Within ωB97M-V//ωB97X-D3(BJ), the gas-phase dissociative ionization e⁻ + AlH(NEt2) → AlH⁺ + NEt2 + 2 e⁻ (remark: not checked against measurements) is found to have a thermodynamic energy threshold E_thr at 0 K of 10.44 eV.
Hf on Cd's site in wurtzite CdS (space group P63mc) was studied in r²SCAN+rVV10, where its net atomic charge of Hf from Bader analysis, defect charge state +2 equals 2.20 e.
Within CCSD(T)//ωB97X-D3(BJ), the gas-phase dissociative ionization e⁻ + c-Si6H12 → H11Si6⁺ (SMILES [SiH]1[SiH2][SiH2][SiH2][SiH2][SiH2]1) + H + 2 e⁻ (parent molecule: cyclohexasilane) (remark: not checked against measurements) is found to have a thermodynamic energy threshold E_thr at 0 K of 10.15 eV.
the D023 Al3Zr(114) / 7.7 O atoms per nm² / D023 Al3Zr(114) junction (aligned leads with parallel close-packed rows, layers given bottom to top) was studied in r²SCAN + Landauer transport (remark: this method missed its lab check on sharp joins of pure metals; an idealized interface), where its specific resistance (resistance × area) equals 2.57 fΩ m², its electron reflection coefficient R (mean) equals 49.5 % and its Landauer–Büttiker conductance per unit area equals 0.1926 ×10¹⁵ S/m².
Within CCSD(T)//ωB97X-D3(BJ), the gas-phase fragmentation of Ru(NH₃) into atomic ruthenium and NH₃ (remark: not checked against measurements; a ground state's spin is unsure; an atom's spin-orbit lowering may be too small) is found to have a bond dissociation energy at 0 K of 0.40 eV.
the gas-phase dissociative ionization e⁻ + FeBr(CO) → FeBr + CO⁺ + 2 e⁻ was studied in r²SCAN-D4//ωB97X-D3(BJ) (remark: not checked against measurements; a ground state's spin is unsure), where its thermodynamic energy threshold E_thr at 0 K equals 15.99 eV.
Within B2GP-PLYP-D3(BJ)//ωB97X-D3(BJ), the gas-phase dissociative electron attachment e⁻ + GaMeCl → GaCl + CH3⁻ (remark: not checked against measurements) is found to have a thermodynamic energy threshold E_thr at 0 K of 0.87 eV.
Within rev-vdW-DF2, solid Cu4(C9H18N3)2(hmds)2 (C9H18N3 has SMILES CCN(CC)C(=[N-])N1CCCC1) (molecular solid crystallizing in P-1, primitive cell containing 1 formula unit) is found to have a density of 1.404 g cm⁻³.
A niobium-on-silicon substitution in α-quartz SiO₂ (space group P3₂21) (μ_tot(q = +1) = 0 μB, μ_tot(q = 0) = 1 μB) was studied in HISS (remark: such values missed their lab check), where its luminescence band width at 0 K for capture of a hole by the defect with charge 0 equals 0.67 eV.
the surface step CHCHO* + O* → CHCO* + OH* on the (110) face of tungsten was studied in harmonic transition-state theory on rev-vdW-DF2 (remark: this method missed its lab check on barriers), where its log10 of the forward rate constant in s⁻¹ at 200 °C, per site at unit coverages equals -7.8, its log10 of the forward rate constant in s⁻¹ at 300 °C, per site at unit coverages equals -4.1, its log10 of the forward rate constant in s⁻¹ at 400 °C, per site at unit coverages equals -1.6 and its log10 of the reverse rate constant in s⁻¹ at 300 °C, per site at unit coverages equals 1.7.
Within r²SCAN, dissolved Au in TaC (space group Fm-3m) (Δμ_i ≤ 0 and vacancy E_f ≥ 0 as the only bounds on the rich limits, no limits from other compounds) (remark: not checked against measurements) is found to have an equilibrium E_a for interstitial diffusion from the ground-state site, Ta-rich of 8.77 eV and an equilibrium E_a for interstitial diffusion from the ground-state site, C-rich of 8.30 eV.
Within r²SCAN + a Boltzmann size-effect model, SrAg₂Si₂ (space group I4/mmm) (no grain boundaries, completely diffuse surface scattering, orientation average) (remark: not checked against measurements; its bulk resistivity comes from a calculation that missed its lab check) is found to have a film resistivity ρ at t = 5 nm, T = 295 K of 24.8 μΩ-cm, a film resistivity ρ at t = 10 nm, T = 295 K of 17.9 μΩ-cm, a film resistivity ρ at t = 20 nm, T = 295 K of 14.1 μΩ-cm and a film resistivity ρ at t = 50 nm, T = 295 K of 11.8 μΩ-cm.
the reaction CH3CC* → CH2CC* + H* on Al-terminated Al3Ti(110) was studied in rev-vdW-DF2 (remark: not checked against measurements), where its reaction energy at infinite separation of the adsorbed species equals 0.32 eV.
Within PBEsol + harmonic transition-state theory on rescaled r²SCAN geometries and vibrations, an extra Cl atom in amorphous Ti42Si8N50 (mean over cells, no tunneling) (remark: not checked against measurements; a most stable site has a host atom moved to another place, and a lower one may have been missed; the glass itself settled at a site, which makes this unsure; a site's energy may be too low, if the glass itself settled; the glass itself settled at a saddle, which makes this unsure; mostly host atoms move at a saddle, so the prefactor is poor; for H in metallic glasses such barriers are mostly above the measured ones; a learned potential made the glass; may be off by several orders of magnitude) is found to have a lg(D/(m²·s⁻¹)) at 25 °C of -68.7, a lg(D/(m²·s⁻¹)) at 100 °C of -56.3 and a lg(D/(m²·s⁻¹)) at 400 °C of -34.3.
An O atom (bonded to W) of gaseous tetrafluorooxotungsten (WOF4) (isolated molecule) was studied in HSE06 ΔSCF on r²SCAN+rVV10 geometries (remark: its lab check passed, but lacked some of these elements), where its O 1s ionization potential (IP, relative to vacuum, aligned to one experimental line) equals 539.81 eV and its O 1s core-level shift with respect to O bound to 2 H atoms in gaseous H₂O equals -0.09 eV.
Within ωB97M-V//ωB97X-D3(BJ), gaseous Mn(OAc)2 (name: bis(acetato)manganese) (remark: a ground state's spin is unsure) is found to have a Mn 4s character of the excess-electron orbital in the relaxed anion of 61 %, an O 2p character of the excess-electron orbital in the relaxed anion of 8 %, an excess-electron MO fraction outside the free atoms' occupied AO shells (optimized anion) of 27 % and an rms radius of the added electron's orbital at the anion equilibrium geometry of 2.2 Å.
Within a mean-field microkinetic model on r²SCAN+rVV10//rev-vdW-DF2 (worse than guessing on published processes), thermal atomic layer deposition of NiSi on the Ni/Si-terminated (111) surface of NiSi by sequential exposure to Ni(acac)2, SiH₄ and H₂ (doses: 10 Pa for 2 s then 100 Pa for 10 s then 100 Pa for 10 s, with 5 s purges, acac: acetylacetonate) (remark: this model missed its lab check; growth from the precursor alone may be false; the model has no sink for the precursor's carbon, so any that stays limits growth; saturation is unsure, as dense layers rebuild the surface; no growth of NiSi, with solid SiO2 favoured; that may be false, as this functional puts deposition too far uphill) is found to have a net number of Ni atoms deposited per unit area per cycle at 100 °C of 0.00 atoms/nm², a net number of Si atoms deposited per unit area per cycle at 100 °C of 0.00 atoms/nm², a net number of Ni atoms deposited per unit area per cycle at 200 °C of 0.00 atoms/nm² and a net number of Si atoms deposited per unit area per cycle at 200 °C of 0.00 atoms/nm².
the gas-phase reaction Ru(C2H5)Cp(CO)2 + Si(NH2)4 → Ru(NHSi(NH2)3)Cp(CO)2 + C2H6 (second reactant: a molecular model of an amino group; surface modeled: silicon nitride) was studied in ωB97X-D3(BJ), where its molar reaction entropy Δ_rS at T = 298 K and p = 1 bar equals -11.2 J/(mol K) and its ZPE contribution to the enthalpy of reaction equals -3.2 kJ mol⁻¹.
Within B2GP-PLYP-D3(BJ)//ωB97X-D3(BJ), gaseous CF3Cl (name: chlorotrifluoromethane) is found to have a vertical ionization potential of 12.99 eV and an adiabatic IE of 12.22 eV.
Within scalar-relativistic r²SCAN, the selenium–mercury neutral-atom pair in isolation (lowest state found, E(AB) − E(A) − E(B)) (remark: not checked against measurements) is found to have an interatomic potential at 1.4 Å of 36.03 eV, an interatomic potential at 1.5 Å of 22.72 eV, an interatomic potential at 1.6 Å of 14.06 eV, an interatomic potential at 1.8 Å of 4.779 eV, an interatomic potential at 2 Å of 1.065 eV and an interatomic potential at 2.2 Å of -0.172 eV.
Ti2AlC MAX phase (space group P63/mmc) was studied in PBEsol + Boltzmann transport (remark: the same calculation in r2SCAN missed its lab check), where its ρ_a(673 K), phonon-limited equals 23.0 μΩ-cm, its electron-phonon resistivity at 673 K along [001] equals 89.0 μΩ-cm and its phonon-limited electrical resistivity at 673 K, averaged over directions equals 30.6 μΩ-cm.
free-standing puckered SnS ML with Sn at one S site was studied in rev-vdW-DF2 (remark: not checked against measurements), where its formation energy when neutral (from α-Sn and α-S) equals 2.58 eV, its E_f (q = 0, Sn-rich) equals 1.74 eV and its E_f (q = 0, S-rich) equals 3.41 eV.
Within TASK on r²SCAN geometries, In-doped Ge (Fd-3m, 6.8×10²⁰ cm⁻³, 1.56 at.% substitutional In) (periodically doped with neutral impurities, r2SCAN cell parameters from before doping, excluding SOC, CB edge read at the L point) (remark: not checked against measurements) is found to have a distance of E_F below the VB edge of 0.343 eV and an E_C − E_F of 1.051 eV.
Within r²SCAN, the (100) surface of In (space group I4/mmm) (body-centred tetragonal structure, 16.1 Å slab, relaxed in the 1×1 cell, cut between atomic planes 1.61 Å apart) (remark: in r2SCAN the structure is unstable, or nearly so, even before it's strained) is found to have an electron work function of 3.97 eV. In the lab, In (I4/mmm) shows a work function of 4.1 eV (approximate).